Computed values

Calculations on Sn$_3$Ge$_5$ (I$\bar{4}$2m) with vdW-DF3-opt2 (remark: doubtful: the cell and its end members may not have kept one structure) yield a ΔH$_{mix}$ from the I41/amd end members Sn and Ge of 29.01 meV/atom.